Calculated properties

1. Be2PN3 (Cmc21, orthorhombic): r2SCAN+D3(BJ)-ATM lowest zone-centre optic mode frequency (negative when imaginary) 332.4 cm⁻¹, average ε∞ 4.342, n∞ (orientational average) 2.084
2. PdSr2O4 (Cmmm, orthorhombic): r2SCAN+D3(BJ) lowest zone-centre optic mode frequency (negative when imaginary) 95.14 cm⁻¹
3. AuMoHf2 (Fm-3m, cubic): HSE06 hybrid DFT lowest zone-centre optic mode frequency (negative when imaginary) 121.7 cm⁻¹
4. Zn5S3SeTe (R3m, rhombohedral): r2SCAN meta-GGA lowest zone-centre optic mode frequency (negative when imaginary) 37.02 cm⁻¹, lattice thermal conductivity at 300 K, averaged over x, y and z 9.778 W/m-K, lattice contribution to the thermal conductivity normal to the c axis at 300 K 11.35 W/m-K, isotropic average of the lattice thermal conductivity tensor at 300 K in the absence of isotopic disorder 10.13 W/m-K